Computed values

DFT (r2SCAN) predicts that Ge on the Al site in Al1 Sb1 (1 in 27) (remark: doubtful) has a substitutional energy of 1.39 eV. PET-OMAD-S (machine-learned potential) gives Si on the Ga site in Ca1 Ga1 Ge1 Rh2 (I4mm) (1 in 5) a substitutional energy of -0.84 eV. AM05 predicts that Sb on the Ge site (next to 4 Pt) in Ge4 Ni1 Pt3 Ti4 (Amm2) (1 in 8) (remark: doubtful: it includes the strain energy of another functional's geometry) has a substitutional energy of 0.84 eV. DFT (LDA) predicts that S substituting for As (site 2 of 2) in In4As3Sb (Pmm2) (1 in 12) (remark: doubtful: it includes the strain energy of another functional's geometry) has a substitutional energy of -0.50 eV. MACE-MPA-0 (machine-learned potential) gives Ge on the C site (site 2 of 2) in C4 N1 Zr5 (C2/m) (1 in 12) a substitutional energy of 2.82 eV. DFT (PBEsol) gives Al substituting for Sn (site 1 of 3) in Ba2AgIn3Sn4 (C222) (1 in 12) (remark: doubtful) a substitutional energy of 0.17 eV. DFT (LDA) predicts that Mo on the Ta site in Ir1 Si1 Ta1 (Pnma) (1 in 8) (remark: doubtful: it includes the strain energy of another functional's geometry) has a substitutional energy of 0.93 eV. SevenNet-l3i5 (machine-learned potential) predicts that Tb substituting for Y in Y2ScGa9 (P4/mmm) (1 in 4) has a substitutional energy of 0.02 eV. DFT (LDA) predicts that Sn on the P site (site 2 of 4) in P3 Sr1 (C2/m) (1 in 24) (remark: doubtful: it includes the strain energy of another functional's geometry) has a substitutional energy of 0.72 eV. hybrid DFT (HSE06) gives Bi on a lattice site (site 2 of 4) in Te (P2_12_12_1) (1 in 32) (remark: doubtful: it includes the strain energy of another functional's geometry) a substitutional energy of 0.48 eV. PET-MAD-S 1.6 (machine-learned potential) gives Na substituting for Nb in A15 Nb3Sn (Pm-3n) (1 in 24) a substitutional energy of 2.21 eV. hybrid DFT (HSE06) predicts that P on the Ge site (site 2 of 3) in Ge3 Si7 Sn2 (Pm) (1 in 6) (remark: doubtful: it includes the strain energy of another functional's geometry) has a substitutional energy of 0.75 eV. PET-OMat-S+D3(BJ) (machine-learned potential) gives Ru substituting for Ge in diamond-cubic Ge (Fd-3m) (1 in 54) a substitutional energy of 1.79 eV. DFT (r2SCAN) predicts that Se on the Cl site (site 1 of 2) in Cl2 Cu1 Ga1 I2 (P1) (1 in 12) has a substitutional energy of 1.69 eV. r2SCAN+rVV10 predicts that Ni on the Co site in Al9 Co2 Sr1 (P6/mmm) (1 in 4) has a substitutional energy of 0.00 eV. DFT (r2SCAN) predicts that Li on the Mg site in As2 Mg1 (I4_122) (1 in 16) has a substitutional energy of 1.05 eV. DFT (PBEsol) gives Nb on the Si site in tetragonal YSi2 (1 in 20) a substitutional energy of 0.94 eV. DFT (r2SCAN) gives Ti on the Pd site in Pd1 Se2 (Pa-3) (1 in 8) a substitutional energy of -1.78 eV. DFT (PBEsol) predicts that Fe on the Cu site (next to 6 Ag and 6 Cu) in Ag2 Cu3 (P4_2/m) (1 in 18) has a substitutional energy of 0.97 eV. hybrid DFT (HSE06) predicts that Bi on the Ge site (site 1 of 3) in Au3 Ba2 Ge4 Mg1 (P-4m2) (1 in 16) has a substitutional energy of 0.14 eV. BEEF-vdW gives Ag on the Zn site in Ca1 In1 Zn1 (P31m) (1 in 9) (remark: doubtful: it includes the strain energy of another functional's geometry) a substitutional energy of 0.03 eV. SevenNet-l3i5 (machine-learned potential) gives Zn on the Al site in Al1 O6 Pb2 Ta1 (R-3) (1 in 4) a substitutional energy of 5.19 eV. GAM gives Se substituting for P in InGa3PAs3 (P3m1) (1 in 4) (remark: doubtful) a substitutional energy of -0.10 eV. MACE-MPA-0 (machine-learned potential) predicts that Cl on the O site (site 1 of 6) in Cd1 Hg2 O6 Se1 (P-1) (1 in 24) has a substitutional energy of 1.12 eV.